a free-standing (100) film of 6 cation layers cut from antipolar orthorhombic (Pbca) ZrO2, indexed on a 10.1 × 5.3 × 5.1 Å cell, with 1 × (O replaced by 2 F) on each face per 27 Å² cell / r2SCAN+rVV10 (remark: not checked against measurements) / effective coordination number in cation layer 1 (counted from the surface, mean of both faces): 5.8 / effective coordination number in cation layer 2 (counted from the surface, mean of both faces): 6.8 / effective coordination number in cation layer 3 (counted from the surface, mean of both faces): 6.9